First-principles data

PbSb2Te4, sheet / RPBE / EA: 4.09 eV
Y₂Te₃, ultrathin sheet / PBE / EA: 4.59 eV
WS₂, ultrathin sheet, uniaxial strain of +3.2% in the sheet plane, transverse to the shortest primitive vector / PBE / EA: 4.10 eV
ordered SnS₁.₅Se₀.₅, ultrathin sheet, in-plane εxx = εyy = +1% / PBE (remark: doubtful) / EA: 4.99 eV
ordered GaSe₀.₅S₀.₅, ultrathin sheet / PBEsol+D3(BJ) (remark: doubtful) / EA: 4.16 eV
MoTe₂, ultrathin sheet, εxx = +4.8%, other strain components zero, x ∥ shortest lattice vector / PBEsol / EA: 4.05 eV
InGaTe2, sheet / HSE06@PBE (remark: doubtful) / EA: 3.81 eV
Mg₂SnBr₆, ultrathin sheet, in-plane εxx = εyy = +0.8% / r²SCAN+rVV10 / EA: 3.23 eV
CrSiTe₃, ultrathin sheet / HSE06 / EA: 4.29 eV
PtS2, sheet, on the lattice of PtSe2 / PBE / EA: 4.84 eV
BN, sheet, +3% biaxial strain in its plane / HSE06 / EA: 1.03 eV
Bi₂Te₃, ultrathin sheet / PBEsol+D3(BJ) / EA: 4.24 eV